## A-lanthanum oxide, F-N pair (F_O–N_O), charge -1, spin 1/2, on the O site with 6 La at a mean 2.73 Å and the O site with 4 La at a mean 2.39 Å, about Cs symmetry, nucleus: La with 6 O at 2.37 to 2.97 Å and 1 N at 2.40 Å, 3.82 Å from the atom with the most spin
r2SCAN on HSE06 geometries results
remark: this charge is never the stable one; the defect's images may have set the spin's place
net spin on the atom (in its Voronoi cell): 0.090 electrons